Computed values

Compound, Space group, Theory, ΔE (vs. C2 phase) [meV atom⁻¹]
fluorite-type SiO2, Fm-3m, PBE, 1231